DFT results

| crystal | space group | system | measured | method | result |
|---|---|---|---|---|---|
| AuMg2Sc2 | No. 139 | - | - | PBEsol | density 5.244 g/cc; average nearest-neighbour interatomic distance 2.944 Å; lattice parameter along the a axis 3.385 Å; lattice constant c 18.54 Å; average of the 8 shortest interatomic distances from the Au site 2.884 Å |
| Al8As4NSb3 | No. 160 | - | - | r2SCAN | density 3.930 g/cc; average nearest-neighbour interatomic distance 2.406 Å; lattice parameter along the a axis 4.054 Å; lattice constant c 79.69 Å; mean first-shell distance at the Al site 2.485 Å |
| rock-salt rubidium fluoride | No. 225 | - | density = 3.74 g/cm³ (rock-salt), a = 5.63 Å (NaCl structure, x-ray diffraction) | PBEsol | density 3.943 g/cc; average nearest-neighbour interatomic distance 2.802 Å; lattice parameter along the a axis 5.604 Å; average of the 6 shortest interatomic distances from the Rb site 2.802 Å |
| BMn3 | No. 62 | - | - | r2SCAN | density 6.195 g/cc; average nearest-neighbour interatomic distance 2.160 Å; lattice parameter along the a axis 5.584 Å; lattice parameter b 7.075 Å; lattice constant c 4.766 Å; average of the 6 shortest interatomic distances from the B site 2.178 Å |
| AsAuC2Hf4 | No. 187 | - | - | r2SCAN | density 13.08 g/cc; average nearest-neighbour interatomic distance 2.431 Å; lattice parameter along the a axis 3.364 Å; lattice constant c 13.08 Å; average of the 3 shortest interatomic distances from the Hf site 2.310 Å |
| indium monoantimonide (InSb) | - | biaxial ε_∥ = +0.8%, (110) plane | unstrained InSb (F-43m): density = 5.78 g/cm³ (300 K) | r2SCAN | density 5.512 g/cc; average nearest-neighbour interatomic distance 2.846 Å; minimum first-shell coordination distance d_min of Sb 2.846 Å; longest Sb bond length in the first coordination shell 2.854 Å; perpendicular strain ε_⊥ along the (110) normal -0.548 % |
| RhNiAgIn3 | Amm2 | - | - | r2SCAN | density 9.941 g/cc; average nearest-neighbour interatomic distance 2.744 Å; lattice parameter along the a axis 3.226 Å; lattice parameter b 4.589 Å; lattice constant c 13.85 Å; mean first-shell distance at the In site 2.978 Å |